DFT results

crystal; case; theory; remark; work function of the surface without the monolayer [eV]
clean Al(111); ordered monolayer of the carboxylic acid C7H5F9O2 (R-COOH → RCOO* + ½ H2, R = 1H,1H,2H,2H-perfluorohexyl), molecular coverage 2.42 nm⁻², 1 per periodic cell; rev-vdW-DF2; not checked against measurements; 4.24